DFT results

Rb3Mn2Cl7 (I4/mmm) by GGA-PBE → magnetic moment 0.00 μB/atom
BiSrLi (P6_3/mmc) by r2SCAN+rVV10 → formation energy -1.00 eV/atom